First-principles data

Tl₂FeLa₆ in P-62m was studied in r2SCAN+rVV10, where its formation enthalpy equals -0.25 eV per atom.

Zr₄MgN₅ in I4/m was studied in anisotropic Eliashberg theory in r2SCAN, where its anisotropic Eliashberg Tc (r2SCAN, with any spin-orbit correction) equals 2.9 K.

Sn₂Te₅ in C2/m was studied in r²SCAN (remark: with spin-orbit coupling), where its energy relative to competing phases equals 63 meV/atom.

TiMnO₃ in R3c was studied in Boltzmann equation in r2SCAN+U, where its κC/(κP + κC) at room temperature (r2SCAN+U phonon BTE) equals 7.39 % and its mean relative phonon linewidth at room temperature (BTE, r2SCAN+U) equals 2.31 %.

Within r²SCAN, NaCl-type YSb is found to have a calculated VBM–CBM gap of 0.00 eV.

Within r²SCAN, InY₂N in P6₃/mmc is found to have a crystallographic density Dx of 6.00 g/cm3, an energy relative to competing phases of 100 meV/atom, a cohesion energy of 5.06 eV per atom and a density of states at the Fermi level of 0.53 per eV per atom.

Sb₃O₃S in R-3 was studied in r²SCAN, where its G equals 21 GPa and its elastic modulus equals 46 GPa.

Measurements on GaNdO3 (Pnma) find a band gap of 3.8 eV (single crystal). Within PBE0, orthorhombic perovskite GaNdO₃ (remark: 4f levels left out) is found to have an electronic band gap at the PBE0 level of 6.34 eV.

Within r²SCAN, Sc6SeS5 in C2/m is found to have a formation enthalpy of -2.06 eV per atom.

Within HSE06, Pt₂TlSe₃ in P-3m1 is found to have a calculated VBM–CBM gap of 0.99 eV.

Within r²SCAN, Al₂Ti₆O in Fm-3m is found to have a net spin moment of 0.00 μ_B/atom.

In experiments on CdGeP2 (I-42d), the hole mobility is 25 cm²/(V s) (chalcopyrite, 300 K). CdGeP₂ chalcopyrite was studied in AMSET without the carriers' screening of phonons (r2SCAN's bands fitted to HSE06's, with spin-orbit coupling), where its μp at room temperature from AMSET equals 438 cm²/(V s), its maximum p-type power factor at room temperature from AMSET equals 13.3 μW/(cm K²), its thermoelectric power from AMSET for 10¹⁹ holes/cm³ at room temperature equals 191 μV/K, its dimensionless figure of merit at room temperature, optimized over hole concentration, for an assumed phonon thermal conductivity equals 0.22, its μh (AMSET, 300 K, second-best axis) equals 290 cm²/(V s) and its inverse hole lifetime due to polar phonons in the impurity-free crystal at room temperature equals 11.0 per ps.